{"compound": "Zr3Rh7Si4", "space_group": "C2/m", "method": "r²SCAN", "density [g/cm³]": 8.68, "energy above competing phases [meV/atom]": -9, "cohesive energy [eV/atom]": 6.33, "states at Fermi level [per eV per atom]": 0.47}
{"compound": "Hf3InN", "space_group": "Cmcm", "method": "r2SCANh", "density [g/cm³]": 12.49, "energy above competing phases [meV/atom]": -34}